First-principles data

Bi₃Cs₃S₃SeTe₂ in Cm was studied in r2SCAN, where its mean electron mass equals 0.21 m_e.
F₆Li₂Te in P312 was studied in r2SCAN, where its mean electron mass equals 1.54 m_e.
Within PBEsol, As₂Fr₂Ge in Ibam is found to have a mean electron mass of 0.14 m_e.
Within MVS, As₂B₄PSb in R3m is found to have a mean electron mass of 0.30 m_e.
Within HSE06, GaGeO₃ in P3̄1m is found to have a mean electron mass of 0.29 m_e.
Within r2SCAN, AlInV2O8 in C2/m (remark: doubtful) is found to have a mean electron mass of 4.85 m_e.
Within rVV10, a sheet of HfZr4Se10 in C2/m (2 layers) (remark: doubtful) is found to have a mean electron mass of 0.40 m_e.
high-temperature Ge₃Ru₂ was studied in PBEsol, where its mean electron mass equals 1.91 m_e.